First-principles data

Crystal; Method; Result
CH₃C(CH₃)NCHCH adsorbate on NiAl(100), Al-terminated; rev-vdW-DF2; "d_min(C–Al), adsorbate C to surface Al 2.00 Å; d_min(N–Al), adsorbate N to surface Al 1.99 Å; maximum C–C bond distance in the adsorbate 1.54 Å; longest C-N bond length in the adsorbate 1.48 Å"
CH₃CC adsorbed on Al/Cu-terminated η2-CuAl (001) (b < c < a axis convention); rev-vdW-DF2; "d_min(C–Al), adsorbate C to surface Al 2.00 Å; maximum C–C bond distance in the adsorbate 1.46 Å; r(C–H) within the adsorbate 1.10 Å"
Zr(cyclo[C(CH2)CHCHCHCH])(CH3O)(MeCp)(CH3) adsorbed on Al-terminated D023-ZrAl3(110); rev-vdW-DF2; "d_min(C–Al), adsorbate C to surface Al 2.05 Å; d_min(O–Al), adsorbate O to surface Al 1.89 Å; longest Zr-C bond length in the adsorbate 2.60 Å; maximum C–C bond distance in the adsorbate 1.50 Å; r(Zr–O) within the adsorbate 2.17 Å; r(C–O) within the adsorbate 1.44 Å"